DFT results

CSi3 [R-3m]
functional: vdW-DF-C09
density of states within about 0.2 eV of the Fermi level: 0.198 states/eV per atom